{"formula": "aluminum nitride", "sg": "P6₃mc, #186", "case": "In substituting for Al at a c-type threading screw dislocation (TSD), screw dislocation, b = [0001], line parallel to b, lowest-energy core configuration found, 1 defect per 10.0 Å of dislocation length", "xc": "r2SCAN", "distance from In to its nearest atom (in the bulk, charge 0) [Å]": 2.09, "Löwdin charge of In (in the bulk, charge 0) [e]": 0.98, "relaxation volume (in the bulk, charge 0) [Å³]": 8.9}
{"formula": "silicon", "sg": "Fd-3m, #227", "case": "In_Si at the 90° Shockley partial, Burgers vector 1/6⟨112⟩, line along ⟨110⟩, glide plane (111), core structure: glide set, with the double-period reconstruction, one defect per 15.4 Å of line", "xc": "r2SCAN", "distance from In to its nearest atom (in the bulk, charge -1) [Å]": 2.51, "Löwdin charge of In (in the bulk, charge -1) [e]": -0.07}